DFT results

With scalar-relativistic r2SCAN, we obtain for an isolated pair of neutral B and Y atoms (lowest electronic state found, positive if the Y end is positive) a dipole moment function μ(R) at R = 1.5 Å of 6.44 D, a dipole moment function μ(R) at R = 1.6 Å of 6.64 D, a dipole moment function μ(R) at R = 1.8 Å of 4.22 D and a dipole moment function μ(R) at R = 2 Å of 3.85 D. Calculations on an isolated system of one neutral bromine atom and one neutral cadmium atom (lowest state found, a positive value means Cd is the positive end of the dipole) with scalar-relativistic r2SCAN yield a dipole moment function μ(R) at R = 1.3 Å of -0.61 D, a dipole moment function μ(R) at R = 1.4 Å of -0.44 D, a dipole moment function μ(R) at R = 1.5 Å of -0.26 D, a dipole moment function μ(R) at R = 1.6 Å of -0.06 D, a dipole moment function μ(R) at R = 1.8 Å of 0.43 D and a dipole moment function μ(R) at R = 2 Å of 1.10 D. Calculations on gaseous IrO2 (name: iridium dioxide) with ωB97M-V without VV10//ωB97X-D3(BJ) yield a magnitude of the dipole moment of 0.49 D. With rev-vdW-DF2, we obtain for gaseous Cu4(C3F5O2)4 (C3F5O2 has SMILES O=C([O-])C(F)(F)C(F)(F)F) (from the crystal with space group P-1, 2 formula units per primitive cell, an ordered model of a disordered crystal) (remark: the crystal's bond lengths may be wrong, to judge by measurements) a net dipole moment of 0.06 D, a mean bond length ⟨d(Cu–O)⟩ of 1.861 Å, a mean bridged Cu-Cu distance of 2.667 Å and a mean Cu-Cu bond length of 2.660 Å.